| crystal | system | theory | remark | result |
|---|---|---|---|---|
| substrate-free Hf0.5Zr0.5O2 film 6 cation layers thick, cut parallel to the (001) plane of the tetragonal P42/nmc crystal | orientation given in the axes of a 3.6 × 3.6 × 5.2 Å cell, Hf planes alternating with Zr planes, 1 HCl per surface, in-plane cell area 26 Å² | PBEsol on r2SCAN+rVV10 geometries | not checked against measurements; the film left that phase as it relaxed, and what it became depends on the search; sensitive to the arrangement of H | magnitude of the difference between its faces' vacuum levels 0.00 eV |
| isolated slab with 6 metal-atom layers built from bulk P21/c ZrO2 in the (001) orientation | double-sided NH3 adsorption, 1 per side per 27 Å² cell | HSE06 on r2SCAN+rVV10 geometries | not checked against measurements; sensitive to the arrangement of H | magnitude of the difference between its faces' vacuum levels 0.00 eV; change in ionisation energy from the bare film (from the bulk band edge, mean of both faces) -1.11 eV |